Calculated properties

substitutional Mn on Ru sites at the Σ3 (112)[1-10] STGB in CsCl-structured RuAl, 1.15 solute atoms per nm²; PBEsol (remark: not checked against measurements); segregation energy at the most favorable site relative to the corresponding bulk RuAl site, negative if segregating: -0.30 eV